Br adatom on free-standing monolayer 2H-MoS2 | DFT-HSE06 (remark: such sites, shapes and spins missed their lab check) | vertical distance of Br above the outermost atomic plane, charge 0: 2.61 angstrom | atomic charge of Br by Bader partitioning, total charge 0: -0.22 e | total spin magnetisation (q = -1): 0.0 Bohr magnetons | nearest-neighbour Br–S distance in charge state -1: 3.18 angstrom | vertical distance of Br above the outermost atomic plane, charge -1: 2.63 angstrom | atomic charge of Br by Bader partitioning, total charge -1: -0.66 e